Simulation summary

AuNa3O2 (No. 136) by r2SCAN with spin–orbit coupling (remark: The holes are so heavy that they may hop rather than move in bands, which the calculation assumes) => Seebeck coefficient along a at zero doping and T = 900 K -1065 uV/K, undoped c-axis Seebeck coefficient at 900 K -1149 uV/K
Ca2MnPt3Ge4 (P-4m2) by r2SCAN with spin–orbit coupling => magneto-crystalline anisotropy energy density K_MCA 0.73 MJ/m³, magnetic anisotropy ΔE 0.85 meV per magnetic atom, magnetocrystalline anisotropy field μ₀H_A 8.5 T, κ (magnetic hardness) 4.45, upper bound on (BH)_max 9 kJ/m³
lead sesquioxide (No. 63) by r2SCAN with spin–orbit coupling (remark: The undoped crystal's own electrons and holes change the coefficient by 10 μV/K or more up to 10¹⁸ per cm³ at 900 K, and the second set's often at heavier doping and lower temperature too. Those values hang on the gap, and on giving electrons and holes the same relaxation time. r2SCAN usually makes a gap too narrow. HSE06 gives these bands a gap of 1.86 eV) => Seebeck coefficient along a at zero doping and T = 600 K -483 uV/K, thermoelectric power of the undoped crystal parallel to the b axis at 600 K -942 uV/K
HoLiS2 (No. 166) by r2SCAN => effective mass of the hole polaron 2.2 m_e
La4SbP2 (Cmcm) by r2SCAN+rVV10 => density of states at the Fermi level 0.63 per eV per atom, bare electronic specific heat coefficient γ 10.29 mJ/(mol K²)
Pd8Cr2Mg (No. 12) by r2SCAN with spin–orbit coupling => magneto-crystalline anisotropy energy density K_MCA 0.0010 MJ/m³, magnetic anisotropy ΔE 0.0005 meV per magnetic atom
ordered InAs0.5P0.5 (No. 115), V_{In} center by HSE06 (remark: further charges may be stable) => (+3/+1) thermodynamic transition level above the valence band edge 0.17 eV, (+3/+1) thermodynamic transition level below the conduction band edge 0.72 eV, (+1/−3) thermodynamic transition level above the valence band edge 0.88 eV, (+1/−3) thermodynamic transition level below the conduction band edge 0.01 eV
FeV10 (No. 12) by r2SCAN with spin–orbit coupling => magneto-crystalline anisotropy energy density K_MCA 0.030 MJ/m³, magnetic anisotropy ΔE 0.0054 meV per magnetic atom
AlPt3B (No. 167) by r2SCAN => principal EFG component V_zz at the Pt site -20.8 ×10²¹ V/m², Pt quadrupolar asymmetry parameter η_Q 0.70
NpNaF4 (No. 141) by r2SCAN => calculated E_g 1.97 eV
Ca11Si4O18S (No. 139), p-type carriers by HSE06 with spin–orbit coupling (remark: The holes are so heavy that they may hop rather than move in bands, which the calculation assumes) => Seebeck coefficient at 900 K and a carrier concentration of 1e+18 cm⁻³ 834 uV/K, Seebeck coefficient at 900 K and a carrier concentration of 1e+19 cm⁻³ 635 uV/K, Seebeck coefficient at 900 K and a carrier concentration of 1e+20 cm⁻³ 437 uV/K, Seebeck coefficient at 900 K and a carrier concentration of 1e+21 cm⁻³ 240 uV/K
I41md NbAs(001) on Fddd TiSi2(001) by r2SCAN+rVV10 (remark: the work of separation and contact potential missed their lab checks) => ideal work of separation 2.45 J/m2, contact potential difference Φ(NbAs) − Φ(TiSi2) 0.80 eV
Ti0.8Ta0.2O2.1/Si by r2SCAN (remark: a learned potential made the glass; this method failed its lab check) => density ρ of the insulating film 3.971 g/cc, electronic dielectric constant of the gate insulator 4.258
Al5PtIrSr (No. 44) by r2SCAN => absolute value of the nuclear quadrupole coupling constant of iridium 90.4 MHz, highest NQR transition frequency for Ir 47.4 MHz
I41md NbP(001) on I4/mcm Fe2B(101) by r2SCAN+rVV10 (remark: the work of separation and contact potential missed their lab checks) => ideal work of separation 3.31 J/m2, contact potential difference Φ(NbP) − Φ(Fe2B) 0.36 eV
ordered W0.75Mo0.25SeS (No. 187), conduction-band electrons by r2SCAN with spin–orbit coupling (remark: The undoped crystal's own electrons and holes change the coefficient by 10 μV/K or more up to 10¹⁹ per cm³ at 900 K, and the second set's often at heavier doping and lower temperature too. Those values hang on the gap, and on giving electrons and holes the same relaxation time. r2SCAN usually makes a gap too narrow. HSE06 gives these bands a gap of 0.95 eV) => peak relaxation-time-normalized power factor at 600 K with S at least 100 μV K⁻¹ in absolute value 22 ×10¹⁰ W/(m K² s)
Ba5Si2Sb (No. 140) by r2SCAN => density of states at the Fermi energy 0.022 per eV per atom
Be2RbF5 (No. 5) by r2SCAN => Rb RMS displacement per axis at 0 K 0.055 Å, Be RMS displacement per axis at 0 K 0.065 Å, F RMS displacement per axis at 0 K 0.071 Å
GaCo5Ti6 (No. 71) by r2SCAN with spin–orbit coupling => magneto-crystalline anisotropy energy density K_MCA 0.0040 MJ/m³, magnetic anisotropy ΔE 0.0008 meV per magnetic atom
indium monosulfide (No. 187) by r2SCAN with spin–orbit coupling => 600 K intrinsic carrier concentration 1.2e+14 per cm³
RbLiMoO4 (Cc), electrons by r2SCAN with spin–orbit coupling (remark: The electrons are so heavy that they may hop rather than move in bands, which the calculation assumes) => peak relaxation-time-normalized power factor at 300 K 8.8 ×10¹⁰ W/(m K² s), peak relaxation-time-normalized power factor at 600 K 7.9 ×10¹⁰ W/(m K² s), peak relaxation-time-normalized power factor at 900 K 6.7 ×10¹⁰ W/(m K² s)
Al11PtSr (No. 12) by r2SCAN => principal EFG component V_zz at the Pt site 2.47 ×10²¹ V/m², Pt quadrupolar asymmetry parameter η_Q 0.94
SnHgCu2Te2S2 (No. 5) by r2SCAN+rVV10 => Cu RMS displacement per axis at 298 K 0.138 Å, Hg RMS displacement per axis at 298 K 0.151 Å, Sn RMS displacement per axis at 298 K 0.107 Å, Te RMS displacement per axis at 298 K 0.111 Å, S RMS displacement per axis at 298 K 0.111 Å
Mn3Cr4CmO12 (Im-3), at 300 K by r2SCAN+U => κ_ph with boundary scattering for 100 nm grains 3.4 W m-1 K-1, C_V 3.03 MJ/(m³ K), mode-heat-capacity-weighted average anharmonic linewidth as a percentage of frequency 2.0, cubic anharmonicity of the forces at classical thermal amplitudes as a percentage of the harmonic term 14